{"compound": "GaB4As3PSb", "space_group": "P1, No. 1", "system": "-1.6% uniaxial strain along [100]", "method": "DFT (r2SCAN)", "lowest optical phonon at the zone centre (negative if imaginary) [cm⁻¹]": 150.8, "mean electronic relative permittivity": 10.50, "long-wavelength refractive index (mean over directions)": 3.240}
{"compound": "HfRuCuSi2", "space_group": "I-4m2", "system": "+2.25% biaxial strain in the (001) plane", "method": "MACE-MPA-0 (machine-learned potential)", "lowest optical phonon at the zone centre (negative if imaginary) [cm⁻¹]": 78.43}
{"compound": "CdHg2ZnTe4", "space_group": "R3m, No. 160", "method": "PET-OMat-S (machine-learned potential)", "lowest optical phonon at the zone centre (negative if imaginary) [cm⁻¹]": 20.76}
{"compound": "Na2ScGaS4", "space_group": "I-4", "method": "DFT (LDA)", "lowest optical phonon at the zone centre (negative if imaginary) [cm⁻¹]": 87.02, "mean electronic relative permittivity": 4.741, "long-wavelength refractive index (mean over directions)": 2.177, "birefringence (extraordinary less ordinary index)": -0.033}